Calculated properties

[DFT (r2SCAN)] Mg₂NiP (space group Amm2): small-sphere absorption in water over the 400–700 nm range = 21 μm²/μm³, small-sphere absorption in water over the 700–1350 nm range = 6.3 μm²/μm³